First-principles data

Compound	Space group	System	Theory	Remark	Result
MgGaAlTe2Se2	P1	-	r2SCAN and r2SCAN+rVV10	-	highest polar longitudinal optical phonon frequency 368 cm⁻¹
SrMgCrP₂O₈	P1̄, #2	temp. 600 K	r2SCAN+U	-	lattice thermal conductivity along the a axis within a single 100 nm grain 1.2 W/m-K; lattice thermal conductivity along the b axis within a single 100 nm grain 1.4 W/m-K; lattice contribution to the thermal conductivity along c within one grain of size 100 nm 1.1 W/m-K
tilasite (CaMgAsO₄F)	-	temp. 300 K	r²SCAN	-	median free path ℓ of the phonons that carry heat 3.5 nm; median group velocity of heat-carrying phonons 2.8 km s⁻¹; κ-weighted median phonon relaxation time 1.3 ps
SnRh₂MgO₆	R3, #146	-	r²SCAN	-	u_rms of Mg along c at 298 K 0.072 Å; rms displacement of Mg perpendicular to c at 298 K 0.068 Å; u_rms of Rh along c at 298 K 0.052 Å; rms displacement of Rh perpendicular to c at 298 K 0.050 Å; u_rms of Sn along c at 298 K 0.059 Å; rms displacement of Sn perpendicular to c at 298 K 0.054 Å
Sr₆YCrB₆O₁₈	R3̄, #148	-	r2SCAN+U and HSE06	-	ε_∞ 3.03; ε_0 − ε_∞ 7.08; index of refraction (n) 1.74; refractive index anisotropy (Δn) 0.032; sub-gap reflectivity R 0.073; clamped-ion polarisability 37.8 Å³ per formula unit
CdAg₂O₄	I4₁/a, #88	-	r2SCAN+SOC	The undoped crystal's own electrons and holes change the coefficient by 10 μV/K or more up to 10¹⁹ per cm³ at 900 K, and the second set's often at heavier doping and lower temperature too. Those values, of which some even have their sign reversed, hang on the gap, and on giving electrons and holes the same relaxation time. r2SCAN usually makes a gap too narrow. HSE06 gives these bands a gap of 2.15 eV; The holes are so heavy that they may hop rather than move in bands, which the calculation assumes	intrinsic Seebeck coefficient along the a axis at 600 K -522 μV/K; intrinsic Seebeck coefficient along the a axis at 900 K -380 μV/K; c-axis Seebeck coefficient α_c (undoped, T = 600 K) -478 μV/K; c-axis Seebeck coefficient α_c (undoped, T = 900 K) -379 μV/K
La₃WO₉B	P6₃, #173	temp. 300 K	r²SCAN	-	50% thermal conductivity accumulation frequency 43 cm⁻¹; 90% thermal conductivity accumulation frequency 264 cm⁻¹
InBa₂SbO₆	Fm3̄m, #225	holes	HSE06+SOC	-	S at carrier concentration 1e+18 cm⁻³ and T = 900 K 845 μV/K; S at carrier concentration 1e+19 cm⁻³ and T = 900 K 647 μV/K; S at carrier concentration 1e+20 cm⁻³ and T = 900 K 449 μV/K; S at carrier concentration 1e+21 cm⁻³ and T = 900 K 252 μV/K
Al₂MgH₈	P3̄m1, #164	holes	r2SCAN+SOC	-	S at carrier concentration 1e+18 cm⁻³ and T = 600 K 792 μV/K; S at carrier concentration 1e+19 cm⁻³ and T = 600 K 593 μV/K; S at carrier concentration 1e+20 cm⁻³ and T = 600 K 396 μV/K; S at carrier concentration 1e+21 cm⁻³ and T = 600 K 206 μV/K
ordered Ga₁.₅Al₀.₅O₃	R3̄, #148	holes	r2SCAN+SOC	-	S at carrier concentration 1e+18 cm⁻³ and T = 300 K 730 μV/K; S at carrier concentration 1e+19 cm⁻³ and T = 300 K 532 μV/K; S at carrier concentration 1e+20 cm⁻³ and T = 300 K 335 μV/K; S at carrier concentration 1e+21 cm⁻³ and T = 300 K 153 μV/K
Ba2FeGe2O7	P-421m	-	r2SCAN+U	without LO-TO splitting	highest optical phonon frequency at Γ 836 cm⁻¹
Ni2ScTaO6	R3	-	r2SCAN+U	-	maximum phonon wavenumber 784 cm⁻¹; frequency of the uppermost LO branch as q → 0 784 cm⁻¹; phonon band centre 358 cm⁻¹; Debye temperature from the mean phonon frequency 687 K; max. phononic bandgap width 57 cm⁻¹; zero-point energy (ZPE) 66.6 meV atom⁻¹